First-principles data

According to AM05, SrIrO3 (Imma) has a density of states within about 0.2 eV of the Fermi level of 0.739 states/eV per atom. At the OFR2 level, rhombohedral LaCuO3 (+1.2% uniaxial strain along [11-20]) shows a density of states within about 0.2 eV of the Fermi level of 0.269 states/eV per atom. At the rVV10 level, TaZn2 (I4/mmm) shows a density of states within about 0.2 eV of the Fermi level of 0.322 states/eV per atom and a mean Fermi velocity of 6.409 10⁵ m/s. At the DFT (r2SCAN) level, BaSrCa2Li (P4/mmm) shows a density of states within about 0.2 eV of the Fermi level of 1.298 states/eV per atom, a Drude plasma energy (mean over directions) of 2.441 eV, a Drude plasma energy (in the basal plane) of 2.287 eV, a Drude plasma energy (along c) of 2.724 eV, a resistivity times mean free path, ρλ (mean over directions) of 26.68 10⁻¹⁶ Ω m² and a resistivity times mean free path, ρλ (in the basal plane) of 30.67 10⁻¹⁶ Ω m². At the DFT (LDA) level, Ir2Al2Ge (P-3m1) shows a density of states within about 0.2 eV of the Fermi level of 0.397 states/eV per atom. At the r²SCAN+rVV10 level, Co2AgAl (P3m1) shows a density of states within about 0.2 eV of the Fermi level of 0.432 states/eV per atom, a mean Fermi velocity of 4.293 10⁵ m/s, a spin polarisation near the Fermi level of -34.98 % and a largest spin moment on one atom of 2.084 μB. At the DFT (PBEsol) level, V4ZnAlC2 (P-6m2) shows a density of states within about 0.2 eV of the Fermi level of 0.564 states/eV per atom, a shear modulus (Hill average) of 123.3 GPa, a Young's modulus (Hill average) of 300.7 GPa, an elastic constant C11 of 356.5 GPa, an elastic constant C12 of 80.57 GPa and an elastic constant C13 of 107.2 GPa. According to vdW-DF-cx, TaSi2 (Cmcm) has a density of states within about 0.2 eV of the Fermi level of 0.418 states/eV per atom. At the optB88-vdW level, TaN (P-62m) shows a density of states within about 0.2 eV of the Fermi level of 0.096 states/eV per atom. According to AM05, Ta3Nb4 (I4/mmm) (-0.8% biaxial strain in the (001) plane) has a density of states within about 0.2 eV of the Fermi level of 1.490 states/eV per atom. At the DFT (PBEsol) level, Cd3BeN2O (P4/mmm) shows a density of states within about 0.2 eV of the Fermi level of 0.097 states/eV per atom. According to r²SCAN+rVV10, ZrRuFePb (F-43m) has a density of states within about 0.2 eV of the Fermi level of 0.195 states/eV per atom and a mean Fermi velocity of 1.686 10⁵ m/s. At the r²SCAN+rVV10 level, MgGa2 (R32) shows a density of states within about 0.2 eV of the Fermi level of 0.329 states/eV per atom. According to DFT (r2SCAN), AuNi2Zn (I-4m2) has a density of states within about 0.2 eV of the Fermi level of 1.029 states/eV per atom, a mean Fermi velocity of 2.466 10⁵ m/s, a Drude plasma energy (mean over directions) of 4.729 eV, a Drude plasma energy (in the basal plane) of 4.500 eV, a Drude plasma energy (along c) of 5.157 eV and a resistivity times mean free path, ρλ (mean over directions) of 9.475 10⁻¹⁶ Ω m². According to SCAN, MgTiCu4 (F-43m) (on the lattice of MgHfCu4) has a density of states within about 0.2 eV of the Fermi level of 0.513 states/eV per atom. At the DFT (PBEsol) level, TiV2TaC4 (R3m) shows a density of states within about 0.2 eV of the Fermi level of 0.426 states/eV per atom, a shear modulus (Hill average) of 215.4 GPa, a Young's modulus (Hill average) of 525.2 GPa, an elastic constant C11 of 590.1 GPa, an elastic constant C12 of 152.4 GPa and an elastic constant C13 of 192.3 GPa.